DFT results

compound & system & theory & result \\
\hline
the second intermediate in the aqueous cleavage of the Ge-N bond of Ge(OH)3-NHGeH3 (a cluster model of germanium oxynitride) by acid hydrolysis with H3O⁺ & 3 further explicit waters, etchant at 1 mol/L, associative path; at this point: adduct & B3LYP-D4/C-PCM & distance between the central Ge and the leaving N 2.051 Å \\
the second transition state in the aqueous cleavage of the Ge-N bond of Ge(OH)3-NHGe(OH)3 (a cluster model of the oxidised surface of a nitride of Ge) by water & 3 further explicit waters, in pure water, associative path; at this point: 2 H transfers & B3LYP-D4/C-PCM & distance between the central Ge and the leaving N 1.975 Å; imag. freq. (abs. value) 729 cm⁻¹ \\
the second transition state in the aqueous cleavage of the Ge-N bond of Ge(OH)3-NHGe(OH)3 (a cluster model of the oxidised surface of a nitride of Ge) by HF & 3 further explicit waters, etchant at 1 mol/L, associative path; at this point: H transfer & B3LYP-D4/C-PCM & distance between the central Ge and the leaving N 1.907 Å; imag. freq. (abs. value) 619 cm⁻¹ \\
the first intermediate in the aqueous cleavage of the Ge-N bond of Ge(OH)3-NHGe(OH)3 (a cluster model of the oxidised surface of a nitride of Ge) by HF & 3 further explicit waters, etchant at 1 mol/L, associative path; at this point: adduct & B3LYP-D4/C-PCM & distance between the central Ge and the leaving N 1.841 Å; Ge–F bond distance (new bond) 1.916 Å; angle θ between the newly formed bond and the bond to the leaving group (LG) 87 ° \\
second transition state in the aqueous cleavage of the Ge-N bond of Ge(OH)3-NH2 (a cluster model of the oxidised surface of a nitride of Ge) by HCl & 3 further explicit waters, etchant at 1 mol/L, its parts already together, associative path; at this point: Ge-N breaks & B3LYP-D4/C-PCM & distance between the central Ge and the leaving N 2.853 Å; imag. freq. (abs. value) 140 cm⁻¹ \\
gaseous Ge(NMe2)4 & name: tetrakis(dimethylamino)germane & ωB97X-D3(BJ) & Ge–N interatomic distance (central atom to ligand) 1.833 Å; min ∠N-Ge-N 106 °; largest N–Ge–N bond angle 117 ° \\
the second intermediate in the aqueous cleavage of the Ge-N bond of Ge(OH)3-NHGe(OH)3 (a cluster model of the oxidised surface of a nitride of Ge) by HF2⁻ & 3 further explicit waters, etchant at 1 mol/L, associative path; at this point: adduct & B3LYP-D4/C-PCM & distance between the central Ge and the leaving N 2.064 Å; Ge–F bond distance (new bond) 1.856 Å; angle θ between the newly formed bond and the bond to the leaving group (LG) 174 ° \\
first transition state in the aqueous cleavage of the Ge-N bond of Ge(OH)3-NHGeH3 (a cluster model of germanium oxynitride) by acid hydrolysis with H3O⁺ & 3 further explicit waters, etchant at 1 mol/L, associative path; at this point: Ge-O forms & B3LYP-D4/C-PCM & distance between the central Ge and the leaving N 1.928 Å; imag. freq. (abs. value) 94 cm⁻¹; forming Ge–O bond distance 2.825 Å; entering group–reaction centre–leaving group angle 169 ° \\
water-solvated Ge(OH)3-NH2 & dash indicates the target bond, before onset of attack & B3LYP-D4/C-PCM & distance between the central Ge and the leaving N 1.811 Å \\